Calculations on Ti2Mo2Ru [I4/mmm] with PBEsol (remark: without LO-TO splitting) yield an ω_max(Γ) of 336 1/cm. Calculations on Al4NP2Bi [Pmm2, #25] with r2SCAN yield a volume of 19.5 Å³/atom. Calculations on MgB2C2 [Pnnm, #58] (+5.4% shear strain between [010] and [001]) with WC yield a theoretical electronic band gap of 1.27 eV. Calculations on Au3NbSe3Te [R3m, #160] with HSE06 yield a formation energy from the elements of -0.42 eV atom⁻¹. Calculations on InGe2 [C2/m, #12] with r2SCAN yield a near-Fermi-level density of states (DOS, window half-width ≈ 0.4 eV) of 0.448 states/eV per atom. Calculations on Cd2Zn3S2Se3 [Imm2, #44] (-0.75% uniaxial strain along [010]) with MACE-MPA-0 (machine-learned potential) yield a volume of 24.5 Å³/atom. With r2SCAN, we obtain for ScZrSi2Sb2 [P4mm] a formation energy from the elements of -0.56 eV atom⁻¹. With mBEEF, we obtain for Sr2TeBr2 [R-3m, #166] (+2.25% uniaxial strain along [0001]) a theoretical electronic band gap of 3.55 eV.